Calculated properties

[r2SCAN] diffusion of the interstitial H along the coincidence interface of tetragonal MoSi2(110) with Ru(0001), 7:19 surface cells in registry, relative rotation 4.2°, ruthenium strained by 1.6% and 1.3% (remark: this method missed its lab check; an idealized interface): segregation energy from the same defect in bulk MoSi2 (negative if bound) = -1.00 eV